Calculated properties

HSE06 predicts that V6WGe (space group Pm-3) has a density of states within about 0.4 eV of the Fermi level of 0.587 states/eV per atom.
r²SCAN+SOC predicts that TaW5Mo2 (space group Pbam) has a density of states within about 0.4 eV of the Fermi level of 0.398 states/eV per atom.
r²SCAN gives a substitutional Cu impurity at the Zn site (Cu(Zn)) (site 2 of 3) in Ca2Pt3PdZn4 (space group C222) (1-in-12 replacement) a density of states within about 0.4 eV of the Fermi level of 0.268 states/eV per atom.
r²SCAN gives CaPd2GeSi (space group I4mm) a density of states within about 0.4 eV of the Fermi level of 0.491 states/eV per atom.
OFR2 gives TiCr2Te6 (space group C2/m) a density of states within about 0.4 eV of the Fermi level of 0.434 states/eV per atom, a spin polarisation near the Fermi level of 28.93 % and a largest spin moment on one atom of 2.946 μB.
GGA-PBEsol gives Cd substituting for Mg (site 4 of 7) in Mg14YSn (space group Amm2) (1 in 42) a density of states within about 0.4 eV of the Fermi level of 0.470 states/eV per atom.
r²SCAN predicts that Sc2Pd5Al (space group Pbam) has a density of states within about 0.4 eV of the Fermi level of 0.507 states/eV per atom.
vdW-DF3-opt1 gives Hf4ZnGaN2 (space group P-6m2) a density of states within about 0.4 eV of the Fermi level of 0.325 states/eV per atom.
HSE06 predicts that W substituting for Cr in CrRu3 (space group P-6m2) (1 in 9) (remark: doubtful: the cells may differ in a second way, such as a distortion that only some of them made, so their differences needn't come from the stated change) has a density of states within about 0.4 eV of the Fermi level of 0.734 states/eV per atom.
SOGGA gives a substitutional Zn impurity at the Al site (Zn(Al)) (9-fold site) in La3Cu2Al3 (space group P21/m) (1-in-12 replacement) a density of states within about 0.4 eV of the Fermi level of 0.798 states/eV per atom.
r²SCAN gives Sn substituting for Al in Cu2ZnAlSe4 (space group I-42m) (1 in 4) a density of states within about 0.4 eV of the Fermi level of 0.460 states/eV per atom.
r²SCAN predicts that Pd substituting for Ir (next to 12 Ir) in Ir3Co (space group P-6m2) (1 in 27) has a density of states within about 0.4 eV of the Fermi level of 0.971 states/eV per atom, a spin polarisation near the Fermi level of 2.79 %, a net spin moment of the cell of 22.35 μB and a largest spin moment on one atom of 2.114 μB.